DFT results

Compound & Case & Theory & Remark & Result \\
\hline
amorphous oxide of In and Ga in the atomic ratio 1:1 & O atom (bonded to 2 In and 1 Ga; 3.67 Å from the defect) at interstitial H (charge +1; as a hydroxyl; nearest metals Ga at 2.5 Å, Ga at 2.7 Å, In at 2.7 Å, In at 2.7 Å and Ga at 2.8 Å) & r2SCAN & such values missed their lab check; a learned potential made the glass & C_Q(¹⁷O) 5.53 MHz; electric-field-gradient (EFG) asymmetry η 0.54 \\
[Ti(C$_{6}$H$_{4}$O$_{2}$)(OH)$_{2}$(H$_{2}$O)$_{2}$](aq) & distorted octahedral, singlet, ligand bound by 2 phenolic O; ligand, in any protonation state: catecholate & B3LYP-D4/C-PCM with no outer waters & - & oxygen–hydrogen bond length for the most positive hydrogen 0.971 Å; ZPE 425.3 kJ/mol; titanium coordination number (CN) 6 \\